Computed values

| crystal | symmetry | theory | incompressibility [GPa] |
|---|---|---|---|
| SiGe9 | R3m | SevenNet-0 (machine-learned potential) | 49 |
| PbS3SeSn3 | Immm | GGA-PBEsol | 60 |